First-principles data

| Compound | Space group | System | Method | Remark | Result |
|---|---|---|---|---|---|
| V2WSi6 | C222 | -2% uniaxial strain along [001] | HSE06 | doubtful | strain energy E_s 7.822 meV/atom |
| pyrochlore calcium pyrotantalate | - | under uniaxial strain of -1.6% in the [111] direction | PET-MAD-S 1.6 (machine-learned potential) | - | strain energy E_s 2.828 meV/atom; σ (uniaxial, tension positive) -4.446 GPa |
| KPH | P1, #1 | under uniaxial strain of +3% in the [100] direction | GGA-PBEsol | - | strain energy E_s 0.289 meV/atom; σ (uniaxial, tension positive) 0.369 GPa |
| Pb3Cd2Se5 (lead cadmium selenide) | R-3m, #166 | under uniaxial strain of -1% in the [11-20] direction | GGA-PBEsol | - | strain energy E_s 0.522 meV/atom; σ (uniaxial, tension positive) -0.599 GPa |
| NbP2 | C2/m | +1% biaxial strain in the (001) plane | r²SCAN | - | strain energy E_s 3.062 meV/atom; average of the two in-plane principal stresses (tension taken as positive) 2.931 GPa |
| Pd2TeSeS2 | P1, #1 | (001) plane strained biaxially by +1% | GGA-PBEsol | - | strain energy E_s 1.904 meV/atom; average of the two in-plane principal stresses (tension taken as positive) 1.349 GPa |
| NaCl-type barium monosulfide | - | (111) plane strained biaxially by +2.4% | mBEEF | - | strain energy E_s 8.150 meV/atom; average of the two in-plane principal stresses (tension taken as positive) 1.690 GPa |
| rock salt rubidium fluoride | - | under uniaxial strain of -2% in the [110] direction | GGA-PBEsol | - | strain energy E_s 0.887 meV/atom; σ (uniaxial, tension positive) -0.655 GPa |
| Mg-Ni-In compound Mg5NiIn | P4/mmm, #123 | (001) plane strained biaxially by +0.75% | N12 | doubtful | strain energy E_s 0.241 meV/atom |
| GaInAl2N4 (gallium indium aluminum nitride) | C2/m, #12 | under uniaxial strain of -0.75% in the [001] direction | GGA-PBEsol | - | strain energy E_s 0.653 meV/atom; σ (uniaxial, tension positive) -2.785 GPa |
| B2 AlIr | Pm-3m, #221 | (111) plane strained biaxially by +0.75% | r²SCAN | - | strain energy E_s 2.279 meV/atom; average of the two in-plane principal stresses (tension taken as positive) 3.601 GPa |
| CaZnO2 (calcium zinc oxide) | Pmmn, #59 | (001) plane strained biaxially by -2.4% | rigid-ion Morse (force field) | - | strain energy E_s 11.45 meV/atom; average of the two in-plane principal stresses (tension taken as positive) -6.995 GPa |
| D024 Pt3Ti | - | (0001) plane strained biaxially by -1% | GGA-PBEsol | - | strain energy E_s 5.050 meV/atom; average of the two in-plane principal stresses (tension taken as positive) -5.182 GPa |
| HgZnSe2 (mercury zinc selenide) | Cm, #8 | under uniaxial strain of +1.5% in the [11-20] direction | BEEF-vdW | - | strain energy E_s 0.697 meV/atom; σ (uniaxial, tension positive) 0.617 GPa |
| sodium metaantimonate | Cmcm, #63 | under uniaxial strain of +2% in the [010] direction | GGA-PBEsol | - | strain energy E_s 3.557 meV/atom; σ (uniaxial, tension positive) 5.044 GPa |
| TiZr2S3Se3 | R3, #146 | under uniaxial strain of +1% in the [11-20] direction | r²SCAN+D3(BJ) | - | strain energy E_s 0.810 meV/atom; σ (uniaxial, tension positive) 1.225 GPa |
| MoCr2C | Cmcm | -1.5% uniaxial strain along [100] | PET-OMat-S (machine-learned potential) | - | strain energy E_s 2.079 meV/atom; σ (uniaxial, tension positive) -4.313 GPa |
| Cd3Hg2ZnTe6 (cadmium mercury zinc telluride) | P3m1, #156 | (0001) plane strained biaxially by +2.4% | GGA-PBEsol | - | strain energy E_s 8.477 meV/atom; average of the two in-plane principal stresses (tension taken as positive) 1.716 GPa |
| Co-Ag-Cu compound CoAgCu3 | R3m, #160 | (0001) plane strained biaxially by -3% | EAM (force field) | - | strain energy E_s 17.04 meV/atom; average of the two in-plane principal stresses (tension taken as positive) -7.617 GPa |
| Fe4Si3Ge3 | C222, #21 | under uniaxial strain of +1.5% in the [001] direction | r²SCAN | - | strain energy E_s 2.046 meV/atom; σ (uniaxial, tension positive) 3.524 GPa |
| TiSiGe | Fdd2, #43 | under uniaxial strain of +1% in the [100] direction | LDA | doubtful | strain energy E_s 0.955 meV/atom |
| CdHgZn2Te4 | Cm | -1% biaxial strain in the (001) plane | r²SCAN | - | strain energy E_s 1.429 meV/atom; average of the two in-plane principal stresses (tension taken as positive) -0.666 GPa |
| W3MoS8 (tungsten molybdenum sulfide) | Imm2, #44 | (010) plane strained biaxially by -3% | SevenNet-0+D3(BJ) (machine-learned potential) | - | strain energy E_s 29.81 meV/atom; average of the two in-plane principal stresses (tension taken as positive) -9.719 GPa |
| CuHg2AlSe4 | Cm | +2% uniaxial strain along [001] | GGA-PBEsol | - | strain energy E_s 1.355 meV/atom; σ (uniaxial, tension positive) 0.896 GPa |